optB88-vdW run on IrCo2Al4 [R-3m], neutral Co-on-Ir antisite, 28-atom cell, from the pure elements (remark: doubtful: it includes the strain energy of another functional's geometry) finished: formation energy = 0.68 eV
r2SCAN+SOC run on KTaS5 [P21/c], neutral S interstitial (S_i), 56-atom supercell, referenced to the pure elements (remark: doubtful: it includes the strain energy of another functional's geometry) finished: formation energy = 0.67 eV
DFT (PBEsol) run on NaMoO2 [P-1], neutral Na monovacancy (V_Na) (site 1 of 2), 32-atom supercell, referenced to the pure elements finished: formation energy = 0.69 eV
DFT (PBEsol) run on Ag6InSb [Pmm2], neutral Ag vacancy (site 2 of 4), 32-atom cell, from the pure elements finished: formation energy = 0.44 eV
MS-PBEl run on YZr2Pd9 [P4/mmm], neutral Pd monovacancy (V_Pd) (site 2 of 4), 24-atom supercell, referenced to the pure elements finished: formation energy = 2.30 eV
hybrid DFT (HSE06) run on La2YLuO6 [R3], neutral Y-on-La antisite defect (Y_La) (site 1 of 2), 30-atom supercell, referenced to the pure elements (remark: doubtful: it includes the strain energy of another functional's geometry) finished: formation energy = -0.41 eV
r2SCAN+rVV10 run on BaPbF6 [R-3m], neutral H interstitial, 24-atom cell, from the pure elements finished: formation energy = 0.12 eV
DFT (r2SCAN) run on Ca2Au4AgGa3 [P-4m2], neutral Ca vacancy, 30-atom cell, from the pure elements finished: formation energy = 3.18 eV
mBEEF run on Zr2Ir3PtSi4 [P-4m2], neutral Zr-on-Ir antisite defect (Zr_Ir) (4-fold site), 40-atom supercell, referenced to the pure elements (remark: doubtful: it includes the strain energy of another functional's geometry) finished: formation energy = 1.34 eV
r2SCAN+rVV10 run on Ca2MnSnSe4 [P2/m], neutral Ca monovacancy (V_Ca) (site 2 of 2), 32-atom supercell, referenced to the pure elements finished: formation energy = 4.74 eV
hybrid DFT (HSE06) run on CaNi3Al2 [P6/mmm], neutral Ni monovacancy (V_Ni), 36-atom supercell, referenced to the pure elements (remark: doubtful: it includes the strain energy of another functional's geometry) finished: formation energy = 1.63 eV
MACE-MPA-0 (machine-learned potential) run on Ga3PAsSb [P3m1], neutral As monovacancy (V_As) (site 2 of 2), 36-atom supercell, referenced to the pure elements finished: formation energy = 1.92 eV
hybrid DFT (HSE06) run on La2Ir3CoSi4 [P-4m2], neutral Si monovacancy (V_Si) (next to 2 Co, 2 Ir and 1 Si), 30-atom supercell, referenced to the pure elements (remark: doubtful: it includes the strain energy of another functional's geometry) finished: formation energy = 3.87 eV
r2SCAN+D4 run on Zn2In3AlO8 [R-3m], neutral Zn monovacancy (V_Zn), 28-atom supercell, referenced to the pure elements finished: formation energy = 6.84 eV
MACE-MPA-0 (machine-learned potential) run on WMo5N6 [R32], neutral W monovacancy (V_W), 48-atom supercell, referenced to the pure elements finished: formation energy = 0.35 eV
PET-OMAD-S+D3(BJ) (machine-learned potential) run on Hf2Sn2S3Se5 [P3m1], neutral Sn-on-Hf antisite (site 1 of 2), 36-atom cell, from the pure elements finished: formation energy = 3.49 eV
DFT (r2SCAN) run on AlNbO4 [C2/c], neutral Nb-on-Al antisite defect (Nb_Al), 24-atom supercell, referenced to the pure elements finished: formation energy = 2.84 eV
PET-MAD-S 1.6 (machine-learned potential) run on La2RuSi [R3m], neutral Ru interstitial, 28-atom cell, from the pure elements finished: formation energy = 0.13 eV
DFT (r2SCAN) run on Cr4GeSe8 [F-43m], neutral Se-on-Cr antisite defect (Se_Cr), 26-atom supercell, referenced to the pure elements finished: formation energy = 2.88 eV
PET-OMat-S (machine-learned potential) run on MgGa2SnO6 [P-3m1], neutral Mg-on-Ga antisite defect (Mg_Ga), 40-atom supercell, referenced to the pure elements (remark: doubtful: it relaxed to a cell whose proportions differ from the given one's by over 8%) finished: formation energy = 0.04 eV
rVV10 run on Pt3ZrTeSe7 [P3m1], neutral Pt monovacancy (V_Pt) (site 3 of 3), 36-atom supercell, referenced to the pure elements finished: formation energy = 2.39 eV
BLYP run on Ba2S [P4/nmm], neutral N interstitial, 24-atom cell, Ba-rich (remark: doubtful: it includes the strain energy of another functional's geometry) finished: formation energy = -1.59 eV
r2SCAN+D3(BJ)-ATM run on ordered Sr1.25Ca0.75Si [Pm], neutral Si monovacancy (V_Si) (site 1 of 4), 24-atom supercell, referenced to the pure elements finished: formation energy = 2.95 eV
PET-OMat-S (machine-learned potential) run on NbCo4Ag [F-43m], neutral Nb-on-Ag antisite defect (Nb_Ag), 24-atom supercell, referenced to the pure elements finished: formation energy = -0.85 eV